Simulation summary

cubic perovskite SrGeO$_{3}$
functional: r²SCAN
ΔH$_{f}$: -2.44 eV atom⁻¹

Nb6PtAl (Pm-3)
functional: r²SCAN
ΔH$_{f}$: -0.36 eV atom⁻¹

ZnMnIn$_{2}$O$_{6}$ (R3)
functional: r2SCAN+U
ΔH$_{f}$: -1.84 eV atom⁻¹

Ba$_{5}$Pd$_{2}$Sb (I4/mcm)
functional: r²SCAN
ΔH$_{f}$: -0.70 eV atom⁻¹

C$_{6}$H$_{20}$N$_{2}$O$_{8}$P$_{2}$ (P2$_{1}$/c)
functional: r2SCAN+rVV10
ΔH$_{f}$: -0.85 eV atom⁻¹

Ca$_{2}$Pt$_{7}$AlAs$_{3}$ (I$\bar{4}$m2)
functional: r²SCAN
ΔH$_{f}$: -0.86 eV atom⁻¹

UCdBi$_{2}$ (P4/mmm)
functional: r2SCAN+rVV10
ΔH$_{f}$: -0.19 eV atom⁻¹

Li2VOF4 (Cc)
functional: r2SCAN+U
ΔH$_{f}$: -3.02 eV atom⁻¹